Within HSE06, O-site S (SO) (3-fold site) in a sheet of MnTeMoO6 (1 out of 24) (remark: not the ground state; doubtful) is found to have an electron affinity χ of 4.59 eV.